compound & space group & system & functional & maximum PM-phase persistent d-shell moment [μB] & largest equal-time local magnetic moment of any d shell [μB] \\
\hline
MnAuZn2 & I-4m2 & neutral Zn-on-Mn antisite, 32-atom cell & PBEsol+DMFT & 3.356 & 3.497 \\
rhombohedral ScCrS3 & R-3 & - & PBEsol+DMFT & 3.088 & 3.302 \\